Task: estimate the r2SCAN ΔSCF result for a Zn atom (neighbours O at 1.83, 1.85 and 1.94 Å; nearest metal Zn at 2.86 Å; 2.7 Å from the defect) at an O vacancy (charge +2; the missing O was bonded to 1 Ga and 3 Zn; nearest metals Zn at 2.3 Å, Zn at 2.4 Å, Zn at 2.7 Å, Ga at 3.0 Å and Ga at 3.5 Å) in amorphous Ga-Zn oxide (Ga:Zn = 1:2) (remark: not checked against measurements; a learned potential made the glass; without the cell's charged background, about 0.2 eV higher per unit of positive charge).
Answer: Zn 2p BE shift vs. mean Zn BE of the defect-free film 0.81 eV

Task: estimate the r2SCAN+rVV10 result for the reaction La(acnac)2* + F* + Hacnac(g) → La(acnac)3* + HF(g) (acnac = 4-iminopent-2-en-2-olate) at a top La atom (originally bonded to 9 F) on LaF3(0001) (1.33 nm² cell) (remark: not checked against measurements; a state may be metastable; crowded by its periodic images).
Answer: reaction energy of ligand uptake 1.36 eV

Task: estimate the r2SCAN+rVV10//rev-vdW-DF2 result for O atom adsorbed on Ir(211) at a CO precoverage of 9.1 nm⁻² (1.09 nm² of surface per periodic cell) (remark: the same calculation in rev-vdW-DF2 missed its lab check on clean surfaces).
Answer: formation energy relative to H2O(g) and H2(g) 1.05 eV and change in adsorption energy relative to the clean surface (positive = weaker binding) 1.27 eV

Q: What does RPBE give for C at a vacancy of Ni near Ni on Al's site in trigonal Ni2Al3 intermetallic [P-3m1, trigonal] (single substitution at one Al site, Wyckoff 2d) (remark: not checked against measurements)?
A: The formation energy relative to that of off-center C on Al's site, at the 2d Al site is -0.26 eV.

Q: What does rev-vdW-DF2 give for SiH3SiHSiH3 adsorbed on Si-terminated PtSi(011) (axes b < a < c) precovered with 6.3 Cl per nm² (1.58 nm² cell)?
A: The q_Bader(ads) is 0.31 e, the ΔWF on adsorption is 0.01 eV and the wavenumber of the stiffest harmonic adsorbate mode is 2182 1/cm.

Task: estimate the DFT-LDA result for lanthanum-doped HfO2 in the polar Pca2_1 phase, La on 6.25% of cation sites with compensating V_O on 1.56% of O sites (film orientation (111), biaxial strain +3%, one Hf30La2O63 SQS, switching path: uniform, via tetragonal) (remark: not checked against measurements; probably an upper bound; the tetragonal structure is no minimum here, so the path may pass by others).
Answer: ΔEsw (switching barrier) 42.7 meV per formula unit

Q: What does DD-PBE0 on HSE06 geometries give for zinc at an interstitial site in germanium (at the measured lattice, charge +1, spin 1/2, about Td symmetry, nucleus: Zn with 10 Ge at 2.56 to 2.88 Å, part of the defect and with the most spin) (remark: probably depends on the cell's size)?
A: The ⁶⁷Zn quadrupolar coupling constant CQ is 0.00 MHz and the net spin within the atom's Voronoi cell is 0.212 electrons.

Task: estimate the RPBE ΔSCF on r2SCAN+rVV10 geometries result for a P atom (bonded to O and 3 Cl) of intact adsorbed POCl3 on clean (111) surface of copper (at a coverage of 1.14/nm²) (remark: not checked against measurements; at best metastable, as a reacted form is lower).
Answer: work-function-corrected P 2p3/2 binding-energy shift (φ of the adsorbate-free surface added) relative to P coordinated by O and 3 Cl in the free POCl3 molecule -2.68 eV

Task: estimate the r2SCAN meta-GGA result for a Si dangling bond (backed by two N and one O) with added S near the interface of Si4O5N2 on Si(001) (4.1 Å into the amorphous Si4O5N2 from interface 1) (remark: one site in one model; the site was built around H, so may be tight; a lower structure may be missing; the passivant also bonds to other atoms; its rebonding leaves an atom further out short of a bond; not checked against measurements).
Answer: binding energy of S relative to a free S atom (positive if bound), charge state +1 before and after binding 2.79 eV

Task: estimate the r2SCAN+rVV10 result for Sn(NMe2)4 adsorbed on bare bixbyite In2O3(111) (coverage 0.56 × 10¹⁴ cm⁻², molecular state) (remark: a bond of the surface opens).
Answer: total Bader charge summed over the adsorbate atoms, net of nuclear charge 0.19 e and adsorbate-induced shift of the vacuum level -0.77 eV

Task: estimate the r2SCAN with half a core hole result for an O atom (neighbours Ga at 1.86 Å (which has 4 O), Ga at 1.87 Å (4 O), Zn at 1.97 Å (4 O); 2.23 Å from the defect) at an O vacancy (charge +2; the missing O was bonded to 2 Ga and 1 Zn; nearest metals Ga at 2.0 Å, Zn at 2.4 Å, Ga at 2.9 Å, Ga at 3.0 Å and Ga at 3.1 Å) in amorphous oxide of Ga and Zn in the atomic ratio 5:1 (remark: such values missed their lab check; a learned potential made the glass; includes a lasting rearrangement of the glass).
Answer: shift in the O K-edge absorption threshold with respect to the same atom without the defect 0.25 eV and ΔE_centroid (O K-edge XAS, relative to the same atom without the defect) -0.05 eV

Q: What does r2SCAN meta-GGA give for a Ga dangling bond (backed by two As and one O) with added O near the interface of Al2O3 on cation-terminated In0.5Ga0.5As(001) (depth 0.4 Å in In0.5Ga0.5As from interface 1, upper cation-terminated In0.5Ga0.5As(001)/Al2O3 interface) (remark: one site in one model; the site was built around H, so may be tight; a lower structure may be missing; the passivant also bonds to other atoms; not checked against measurements)?
A: The passivation reaction energy relative to O2 molecules, with the Fermi level at In0.5Ga0.5As midgap (negative if exothermic) is -1.98 eV and the passivation reaction energy (negative if exothermic) from H2O, releasing H2 (Fermi level at mid-gap of In0.5Ga0.5As) is 0.51 eV.

Task: estimate the r2SCAN meta-GGA result for an O vacancy with added 2 H near the interface of SiO2 on Si(001) (model 3) (a-SiO2 side of interface 1, d = 1.8 Å) (remark: one site in one model; its depth differs with its charge; this method missed its lab check).
Answer: Si-H bond length, charge state 0 1.489 angstrom, ωe of the Si-H stretch, charge state 0 2183 1/cm, anharmonic Si-H stretch wavenumber, charge state 0 2117 1/cm, harmonic ν(Si-D) at q = 0 1571 1/cm and anharmonic ν(Si-D), q = 0 1536 1/cm

Q: What does rev-vdW-DF2 give for MoOI3 adsorbed on tetragonal MoSi2(110) with mixed Mo/Si termination (remark: this method missed its lab check on binding energies)?
A: The ΔG of adsorption at 200 °C and a pressure of 10 Pa, harmonic adsorbate model is -3.93 eV, the ΔG of adsorption at 300 °C and a pressure of 10 Pa, harmonic adsorbate model is -3.61 eV and the ΔG of adsorption at 400 °C and a pressure of 10 Pa, harmonic adsorbate model is -3.30 eV.

Task: estimate the HSE06 ΔSCF on r2SCAN+rVV10 geometries result for an N atom (in C2H6HfN; bonded to 2 C and Hf) of the adsorbed product of the step O-H* + (O)2Hf(NMe2)2* → (O)3Hf(NMe2)* + HNMe2 (earlier: Hf(NMe2)4 binds at O-H and loses NMe2 as HNMe2, then the grafted group loses NMe2 as HNMe2 to another O-H) on hydroxylated monoclinic HfO2(001), with 7.6 bridging OH per nm² (coverage 0.95 per nm²) (remark: its lab check passed, but had no case like this; the product may have lower forms).
Answer: N 1s BE (vs. E_vac of the adsorbate-free surface, one-point calibration to experiment) 402.41 eV

Q: What does HSE06 hybrid DFT give for Ti on Al's site next to interstitial H in wurtzite AlN [P63mc] (net spin 0 μB at charge +2 and 1 μB at charge +1, in a metastable form at charge +1) (remark: one charge is never the lowest (negative U); the pair isn't bound at some charges)?
A: The (+2/+1) level relative to the valence band maximum is 3.05 eV and the (+2/+1) level's depth below the conduction band minimum is 2.54 eV.

Task: estimate the HISS result for Zn on Si's site next to interstitial C in diamond cubic Si [Fd-3m] (net spin 0 μB at charge 0 and 1 μB at charge -1, in a metastable form at charge -1) (remark: it has rearranged away from the named sites; the same atoms are lower as another defect; one charge would lose its carrier to a band; from an extrapolated curve; such values missed their lab check).
Answer: Franck–Condon energy EFC in final charge state -1, from the ground-state geometry of initial charge state 0 0.11 eV and Huang–Rhys factor in charge state -1, starting from the geometry of charge state 0 8.8

Task: estimate the r2SCAN meta-GGA result for vacancy-compensated La-doped Hf0.5Zr0.5O2 in the antipolar Pbca structure, 12.5% La on cation sites, 3.12% V_O on O sites (εxx = εyy = 0% referred to the polar phase's (111) plane, this phase's own lowest-energy orientation, one SQS realization, Hf14Zr14La4O62) (remark: not checked against measurements).
Answer: energy difference from the polar Pca2_1 film, E − E_film(Pca2_1) 1.3 meV per formula unit

Task: estimate the rev-vdW-DF2 on r2SCAN+rVV10 geometries result for the reaction C=C + HCl → C(Cl)-CH of one molecule with one C=C bond in hydrogenated amorphous carbon (a-C:H) with 36% H (modelled as C96H54) (at one 1.36 Å bond picked as typical, with the attacked C bonded to 3 C, and the double bond's other C to 3 C at angles of 117° and 117° to the bond) (remark: not checked against measurements; the glass is a bond-switching model; the molecule is no longer intact at the start).
Answer: energy of the pre-reaction complex relative to the gas-phase molecule and the bare glass 0.84 eV

Q: What does transition-state theory on HSE06-D3(BJ)//r2SCAN+rVV10 give for the etch step (*O)3SiF + CF2(g) → (*O)2SiF-CF2-*O (CF2 inserting into the Si-O back bond) on OH-functionalized amorphous SiO2 at 4.1 OH/nm² (initial-state d(Si–F) = 1.58 Å, d(Si–O) = 1.60, 1.61, 1.63 Å, broken bond 1.60 Å, 1.45 nm² surface cell) (remark: r2SCAN+rVV10 missed its lab check on barriers; one patch of a glass that a learned potential made; one site of one small amorphous model; the reference surface relaxed to a lower form; the surface is metastable, as it has a lower form)?
A: The log base 10 of the number of barrier crossings per second per open site from the gas at 25 °C and 1 Torr is -8.5, the log base 10 of the number of barrier crossings per second per open site from the gas at 250 °C and 1 Torr is -4.6, the log base 10 of the number of barrier crossings per second per open site from the gas at 600 °C and 1 Torr is -2.4 and the log base 10 of the per-second reaction rate constant of the adsorbed species at 25 °C is 0.8.

Task: estimate the LAK with a full core hole on r2SCAN geometries result for an O atom (neighbours Ga at 1.77 Å (which has 4 O), Ga at 1.79 Å (4 O); 2.46 Å from the defect) at an O vacancy (charge 0; the missing O was bonded to 1 In, 2 Ga and 1 Zn; nearest metals Ga at 1.6 Å, In at 2.1 Å, Ga at 2.2 Å, Zn at 2.5 Å and Ga at 2.9 Å) in a-InGaZnO4 at a low density of 4.75 g/cm³ (convolved with a 1 eV broadening function, energies calibrated on the observed peak of ZnO) (remark: such values missed their lab check; a learned potential made the glass).
Answer: rising-edge energy at 0.25 Mb in the O K-edge absorption spectrum 531.18 eV, centre of gravity of the oxygen K-edge X-ray absorption spectrum over 528–548 eV 538.42 eV, O K-edge XAS peak position (1st of 4 peaks) 534.9 eV, O K-edge absorption peak energy (2nd of 4 peaks) 539.1 eV, energy of the 3rd of 4 peaks in the O K-edge XAS spectrum 541.9 eV and position of the 4th of 4 absorption peaks at the O K edge 544.9 eV

Q: What does GGA-PBEsol give for tetragonal niobium trialuminide [I4/mmm, tetragonal] (D0_22, constant P = −2 GPa, tension ∥ [100], other stress components relaxed, stress and strain relative to the hydrostatic reference)?
A: The true tensile stress σ at ε = 13.8% is 20.8 GPa and the true tensile stress σ at ε = 14.5% is 20.9 GPa.

Q: What does HSE06 hybrid DFT give for a palladium-for-zinc substitution in zinc(II) oxide (minimum-energy configuration at every charge state) (remark: not checked against measurements)?
A: The relaxation volume in charge state 0 is 5.3 Å³, the rate of change of formation energy with (001) in-plane biaxial tensile strain at charge 0 is -87 meV/%, the dE_f/dε for uniaxial stress ∥ [100] (ε > 0 in tension, q = 0, min. over orientations) is -55 meV/% and the strain derivative of the defect formation energy for uniaxial stress along [100] (tensile strain positive), charge state 0, maximum over defect orientations is -9 meV/%.

Q: What does r2SCAN meta-GGA give for Mo on Ti's site in Ti3SiC2 [P63/mmc] (the lowest of the inequivalent sites) (remark: not checked against measurements)?
A: The heat of solution of molybdenum (references: bulk Mo and bulk Ti) is 1.23 eV.